Simulation summary

- Sb2 Se1 Te2 (space group Immm): DFT (PBEsol) formation energy -0.1 eV per atom
- Ge2 Si7 Sn5 (space group R3m): DFT (r2SCAN) formation energy 0.1 eV per atom
- Cs3PbSb3 (space group Cm): LAK (remark: doubtful: it includes the strain energy of another functional's geometry) formation energy -0.5 eV per atom
- Au1 Ga2 In1 La1 (space group Imm2): PET-OMat-S (machine-learned potential) formation energy -0.6 eV per atom
- Pt2Mg3 (space group P-3m1): hybrid DFT (HSE06) formation energy -0.8 eV per atom
- Al1 C2 W2 Zr1 (space group P6<sub>3</sub>/mmc): DFT (PBEsol) formation energy -0.4 eV per atom
- S1 Sb2 Se2 (space group Cc): DFT (PBEsol) formation energy -0.1 eV per atom
- Ni12 Si3 Sn1 (space group P4/mmm): SevenNet-0 (machine-learned potential) formation energy -0.4 eV per atom
- Fe1 O6 Rb2 Se2 (space group R-3m): DFT (r2SCAN) formation energy -1.4 eV per atom
- KRbCd2Ir2Cl12 (space group C2): DFT (r2SCAN) formation energy -1.3 eV per atom
- Br1 Ca2 Cr1 O3 (space group P4/nmm): DFT (LDA) (remark: not the ground state; doubtful: it includes the strain energy of another functional's geometry) formation energy -2.7 eV per atom
- Ga1 In2 Zr1 (space group I4/mmm): DFT (PBEsol) formation energy -0.4 eV per atom
- Hg1 Pb1 Te2 (space group C2/m): SevenNet-0 (machine-learned potential) formation energy -0.2 eV per atom
- Ag1 Mo1 (space group Pm-3m): DFT (PBEsol) formation energy 0.9 eV per atom
- Br6 K2 Sn1 (space group I4/m): DFT (LDA) formation energy -1.5 eV per atom; vs lab value: Br6 K2 Sn1 (phase not stated): formation enthalpy -1218 kJ/mol (298 K)
- CuIn6Sb2 (space group P-62m), P-62m order with 42% unlike pairs: DFT (PBEsol) formation energy 0.1 eV per atom